Calculated properties

Calculations on Au5InP (P4/mmm) with AM05 yield an average DOS within approximately ±0.2 eV of the Fermi level of 0.339 states/eV per atom. With HSE06 hybrid DFT, we obtain for hexagonal dicobalt germanide an average DOS within approximately ±0.2 eV of the Fermi level of 0.431 states/eV per atom. Calculations on D022 tantalum trialuminide (+1.5% shear strain between [100] and [001]) with rSCAN yield an average DOS within approximately ±0.2 eV of the Fermi level of 0.149 states/eV per atom, a strain energy per atom of 1.241 meV per atom and a τ_shear of 1.699 GPa. Calculations on Cr3Si-type Nb3Rh (-1% biaxial strain in the (111) plane) with DFT (PBEsol) yield an average DOS within approximately ±0.2 eV of the Fermi level of 0.793 states/eV per atom, a strain energy per atom of 3.048 meV per atom and an avg. in-plane stress (+ = tension) of -2.986 GPa. With HSE03, we obtain for antimony (I4/mmm) an average DOS within approximately ±0.2 eV of the Fermi level of 0.605 states/eV per atom and an average electron speed at the Fermi level of 15.52 10⁵ m/s. Calculations on VRuGe (P-6m2) with PBEsol+SOC yield an average DOS within approximately ±0.2 eV of the Fermi level of 0.746 states/eV per atom and an average electron speed at the Fermi level of 3.940 10⁵ m/s. With r2SCAN meta-GGA, we obtain for the Mg-Zr-Ir-Cu compound MgZrIrCu (F-43m) an average DOS within approximately ±0.2 eV of the Fermi level of 0.605 states/eV per atom and an average electron speed at the Fermi level of 4.472 10⁵ m/s. Calculations on A15 Ta3Sn (-2.4% biaxial strain in the (001) plane) with vdW-DF3-opt1 yield an average DOS within approximately ±0.2 eV of the Fermi level of 1.083 states/eV per atom, a strain energy per atom of 21.87 meV per atom and an avg. in-plane stress (+ = tension) of -9.015 GPa. Calculations on the Ag-Pt-Zn compound Ag3Pt4Zn (I4/mmm) (on the lattice of Mg3Pt4Zn) with DFT-LDA yield an average DOS within approximately ±0.2 eV of the Fermi level of 0.518 states/eV per atom. Calculations on ReWS3Se (P3m1) with HSE06+D3(BJ) yield an average DOS within approximately ±0.2 eV of the Fermi level of 0.344 states/eV per atom, an isotropic shear modulus μ (Hill approximation) of 51.66 GPa, an E_VRH of 125.8 GPa, an elastic stiffness coefficient c11 of 224.2 GPa, an elastic stiffness coefficient c12 of 26.97 GPa and an elastic stiffness coefficient c13 of 36.00 GPa. With DFT-LDA, we obtain for the zirconium palladium silicide Zr2PdSi2 (Immm) an average DOS within approximately ±0.2 eV of the Fermi level of 0.626 states/eV per atom. With rSCAN, we obtain for Nb4B2SnP (P-6m2) an average DOS within approximately ±0.2 eV of the Fermi level of 0.371 states/eV per atom.